DFT results

Calculations on a neutral Al atom on Si's site in clean Si(001)-2×1 (2.36 nm² cell) with rev-vdW-DF2//r2SCAN+rVV10 (remark: r2SCAN+rVV10 missed its lab check; may include the trapping of the dopant's carrier) yield a layer-9-to-top-layer segregation energy, negative values favour segregation of -1.07 eV, a ΔE_seg (L9 → L2), <0 favourable of -0.59 eV, a ΔE_seg (L9 → L3, trough site between dimer rows), <0 favourable of -0.39 eV, an E_seg, 9th → 4th layer, between dimer rows (negative if favorable) of -0.22 eV and a segregation energy to the 6th atomic layer from the 9th (negative = energetically favored) of -0.02 eV.
With rev-vdW-DF2//r2SCAN+rVV10, we obtain for a neutral Sb atom on Si's site in clean Si(001)-2x1 (2.36 nm² surface cell) (remark: r2SCAN+rVV10 missed its lab check) a layer-9-to-top-layer segregation energy, negative values favour segregation of -1.56 eV, a ΔE_seg (L9 → L2), <0 favourable of -0.46 eV, a ΔE_seg (L9 → L3, trough site between dimer rows), <0 favourable of -0.34 eV, an E_seg, 9th → 3rd layer, under a dimer row (negative if favorable) of -0.16 eV, an E_seg, 9th → 4th layer, between dimer rows (negative if favorable) of -0.31 eV and an E_seg(9→4), site below a dimer row, negative = favourable of -0.20 eV.
Calculations on a neutral In atom on Si's site in clean Si(001)-2×1, strained by −1.5% in its plane (2.29 nm² cell) with HSE06-D3(BJ)//r2SCAN+rVV10 (remark: r2SCAN+rVV10 missed its lab check; its electronic state is in doubt; may include the trapping of the dopant's carrier) yield a layer-9-to-top-layer segregation energy, negative values favour segregation of -1.66 eV, a ΔE_seg (L9 → L2), <0 favourable of -1.04 eV, a ΔE_seg (L9 → L3, trough site between dimer rows), <0 favourable of -0.53 eV, an E_seg, 9th → 3rd layer, under a dimer row (negative if favorable) of -0.96 eV, an E_seg, 9th → 4th layer, between dimer rows (negative if favorable) of -0.38 eV and a segregation energy to the 6th atomic layer from the 9th (negative = energetically favored) of -0.10 eV.
Calculations on a neutral Al atom on Ge's site in clean Ge(001)-2x1 (1.28 nm² surface cell) with RPBE//r2SCAN+rVV10 (remark: r2SCAN+rVV10 missed its lab check; may include the trapping of the dopant's carrier) yield a layer-9-to-top-layer segregation energy, negative values favour segregation of 0.20 eV, a ΔE_seg (L9 → L2), <0 favourable of 0.46 eV, a ΔE_seg (L9 → L3, trough site between dimer rows), <0 favourable of -0.15 eV, an E_seg, 9th → 3rd layer, under a dimer row (negative if favorable) of -0.08 eV, an E_seg, 9th → 4th layer, between dimer rows (negative if favorable) of -0.08 eV and an E_seg(9→4), site below a dimer row, negative = favourable of 0.03 eV.
With RPBE//r2SCAN+rVV10, we obtain for a neutral N atom on C's site in H-covered diamond(001)-2×1 (1.01 nm² surface cell) (remark: r2SCAN+rVV10 missed its lab check; a carrier lies partly on the slab's underside; its electronic state is in doubt) a layer-9-to-top-layer segregation energy, negative values favour segregation of -0.53 eV, an E_seg(9→4), site below a dimer row, negative = favourable of -0.09 eV and a segregation energy to the 6th atomic layer from the 9th (negative = energetically favored) of 0.13 eV.
With r2SCAN+rVV10, we obtain for a neutral In atom on Ga's site in bare GaAs(001)-c(4×4)α (1.28 nm² surface cell) (remark: this method missed its lab check) a layer-9-to-top-layer segregation energy, negative values favour segregation of -0.19 eV, a segregation energy from the ninth atomic layer to the third atomic layer (negative if favourable) of -0.18 eV, a segregation energy from the ninth atomic layer to the fifth atomic layer (negative if favourable) of -0.02 eV and a segregation energy from the ninth atomic layer to the seventh atomic layer (negative if favourable) of -0.03 eV.
Calculations on a neutral Ge atom on Si's site in clean Si(001)-2×1, calculated in a cell of four dimers (1.18 nm² supercell) with RPBE//r2SCAN+rVV10 (remark: r2SCAN+rVV10 missed its lab check) yield a segregation energy from the ninth atomic layer to the top atomic layer (negative if favourable) of -0.43 eV, a segregation energy from the ninth atomic layer to the second atomic layer (negative if favourable) of -0.04 eV, a segregation energy from the ninth atomic layer to the third atomic layer (between the dimer rows) (negative if favourable) of -0.06 eV, a segregation energy from the ninth atomic layer to the third atomic layer (under a dimer row) (negative if favourable) of 0.03 eV, a segregation energy from the ninth atomic layer to the fourth atomic layer (between the dimer rows) (negative if favourable) of -0.05 eV and a segregation energy from the ninth atomic layer to the fourth atomic layer (under a dimer row) (negative if favourable) of 0.03 eV.
Calculations on a neutral Zn atom on Ga's site in clean GaAs(001)-c(4×4)α (1.28 nm² cell) with r2SCAN+rVV10 (remark: this method missed its lab check; may include the trapping of the dopant's carrier) yield a layer-9-to-top-layer segregation energy, negative values favour segregation of -0.49 eV, a segregation energy from the ninth atomic layer to the third atomic layer (negative if favourable) of -0.14 eV, a segregation energy from the ninth atomic layer to the fifth atomic layer (negative if favourable) of -0.02 eV and a segregation energy from the ninth atomic layer to the seventh atomic layer (negative if favourable) of 0.00 eV.